First-principles data

We ran TM on InAl3P3As (Pmm2, no. 25) ((001)-plane biaxial strain: -0.75%) and found that its energy relative to the unstrained cell is 0.995 meV/atom and its mean in-plane stress, positive in tension is -0.878 GPa.
We ran PET-OMAD-S (machine-learned potential) on MoSi2-type Au2Al (I4/mmm) (+3% biaxial strain in the (110) plane) and found that its energy relative to the unstrained cell is 10.70 meV/atom and its mean in-plane stress, positive in tension is 3.376 GPa.
We ran DFT-r2SCAN on LiCaRuGa3 (R3m, no. 160) ((0001)-plane biaxial strain: +1.5%) (remark: doubtful: two programs disagree under PBEsol) and found that its energy relative to the unstrained cell is 3.502 meV/atom.
We ran mBEEF on Cr2Co (Fd-3m, no. 227) ((111)-plane biaxial strain: -0.5%) and found that its energy relative to the unstrained cell is 0.771 meV/atom and its mean in-plane stress, positive in tension is -2.157 GPa.
We ran PET-OMAD-S (machine-learned potential) on LaSc2Ga3 (P4/mmm) (+1.6% biaxial strain in the (001) plane) and found that its energy relative to the unstrained cell is 1.876 meV/atom and its mean in-plane stress, positive in tension is 0.971 GPa.
When MgZn2SeTe2 (P3m1, no. 156) (+1.2% uniaxial strain parallel to [0001]) is calculated with DFT (LDA), the energy relative to the unstrained cell is 0.900 meV/atom and the uniaxial stress, positive in tension is 0.959 GPa.
When Al2S2IBr (Cm, no. 8) (+2.4% [010]/[100] shear strain) is calculated with r2SCAN+D3(BJ), the energy relative to the unstrained cell is 0.457 meV/atom and the shear stress is 0.214 GPa.
When BaMg2O3 (Immm) (+1.6% biaxial strain in the (100) plane) is calculated with DFT-r2SCAN, the energy relative to the unstrained cell is 3.397 meV/atom and the mean in-plane stress, positive in tension is 2.800 GPa.
When cadmium(II) oxide (R3m, no. 160) (ε = +2% along [0001], all other strain components zero) is calculated with DFT-PBEsol, the energy relative to the unstrained cell is 2.502 meV/atom and the uniaxial stress, positive in tension is 2.495 GPa.
We ran DFT-PBEsol on Al5AsSb4 (R3m, no. 160) (+1% uniaxial strain parallel to [1-100]) and found that its energy relative to the unstrained cell is 0.697 meV/atom and its uniaxial stress, positive in tension is 0.803 GPa.
We ran MACE-MPA-0 (machine-learned potential) on Cs3TaS2Se2 (Fmm2, no. 42) ((001) plane strained biaxially by +2%, remaining dimensions unchanged) and found that its energy relative to the unstrained cell is 3.222 meV/atom and its mean in-plane stress, positive in tension is 0.609 GPa.
When diindium pentatelluride (I4/m, no. 87) ((001)-plane biaxial strain: -4.5%) is calculated with DFT-r2SCAN, the energy relative to the unstrained cell is 19.93 meV/atom and the mean in-plane stress, positive in tension is -2.349 GPa.